Within PBE, CdTe (P4/nmm, no. 129) is found to have a D_calc of 5.56 g/cc, an energy relative to competing phases of 125 meV/atom and a cohesive energy per atom of 1.92 eV/atom. When CdTe (F-43m) is measured, the density is 5.85 g/cm³ (polycrystal, hot-pressed) and the cohesive energy is 2.2 eV per atom.
Ca2Cr5O10 (C2/m) was studied in r²SCAN+U, where its volume equals 11.9 Å³/atom.
MnMo5O12 (P-1) was studied in r²SCAN+U, where its net spin moment equals 0.72 μ_B/atom.
Within r²SCAN+rVV10, TlPaSe3 (Pm-3m) is found to have a volume of 32.3 Å³/atom.
Within r²SCAN+rVV10, CsSnBr3 (I4/mcm) is found to have a volume of 38.0 Å³/atom.
Within r²SCAN+rVV10, Cs2ThSe3 (Cmcm, no. 63) is found to have a volume of 42.2 Å³/atom.
Within HSEsol, CsSnSb (P63mc, no. 186) is found to have a theoretical smallest direct band-gap energy Eg,dir of 0.59 eV, a D_calc of 5.18 g/cc and an energy relative to competing phases of -5 meV/atom.
Within PBE, double perovskite Ba2CdTeO6 is found to have a net spin moment of 0.00 μ_B/atom.